Calculated properties

* PtS (platinous sulfide) [P42/m]: r²SCAN band edge's slope at 300 K (conduction edge at a fixed lattice) -0.09 meV/K, band edge's zero point shift (conduction edge at a fixed lattice) -15 meV, band edge's shift at 300 K (conduction edge at a fixed lattice) -35 meV
* Pd8Co [I4/mmm]: PBEsol electron phonon coupling lambda (carriers by spin, minority) 0.42, transport electron phonon coupling (carriers by spin, minority) 0.45
* LuGaO3 [P63/mmc], electrons: r2SCAN + spin-orbit coupling Seebeck coefficient at 900 K (doping 1e+18 per cm³) -501 μV/K, Seebeck coefficient at 900 K (doping 1e+19 per cm³) -306 μV/K, Seebeck coefficient at 900 K (doping 1e+20 per cm³) -134 μV/K
* Au2GeS3 [Cmc21]: r2SCAN and r2SCAN+rVV10 highest polar longitudinal frequency 423 cm-1
* BaMgNiF6 [P-31c]: r2SCAN+U calculated band gap 5.48 eV
* trigonal lanthanum(III) fluoride: r²SCAN highest mode slope 5.3 cm-1/GPa, highest mode Gruneisen parameter 1.38, least Gruneisen parameter of modes from 50 cm-1 0.0, bulk modulus 113 GPa [measured: bulk modulus = 104.9 GPa (tysonite)]
* Ag3InGa2Se6 [I-4], at 300 K: r2SCAN+rVV10 lattice thermal conductivity 0.47 W/(m K), isotopically pure lattice thermal conductivity 0.47 W/(m K), lattice thermal conductivity in 100 nm grains 0.45 W/(m K), lattice thermal diffusivity 0.30 mm²/s, isochoric heat capacity 1.55 MJ/(m³ K), heat capacity weighted anharmonic linewidth percent of frequency 6.7
* Ba4MgSi2N6 [Fddd]: r²SCAN highest polar longitudinal frequency 885 cm-1